Q: What does DFT-PBEsol give for SrGd2O4 (No. 62)?
A: The PBEsol band gap excluding f states (at the Hubbard-I valence) is 3.4 eV.

Q: What does DFT-PBEsol give for perovskite-type EuRh3B?
A: The PBEsol band gap excluding f states (at the Hubbard-I valence) is 0.0 eV.